Computed values

PBEsol ΔSCF on r2SCAN+rVV10 geometries predicts that an N atom (in C2H9N2Si; bonded to H, N and Si) of the adsorbed product of the step O-SiMe2(NMe2)* + N2H4 → O-SiMe2(NHNH2)* + HNMe2 (earlier: SiMe2(NMe2)2 binds at O-H and loses NMe2 as HNMe2) on (101) face of alpha-cristobalite SiO2 carrying 4.9 hydroxyls per square nanometre as single silanols (coverage = 0.61/nm2) (remark: not checked against measurements; the product may have lower forms) has a N 1s binding energy minus that of N bonded to 2 H and N in gaseous N2H4 of -0.94 eV.